First-principles data

compound, space group, system, functional, result
BaSrTe2, P4/mmm, at 1 GPa, PBEsol, theoretical minimum direct band gap 1.407 eV
MgFe2SiP, I4mm, -, r2SCAN, theoretical electronic band gap 0.0 eV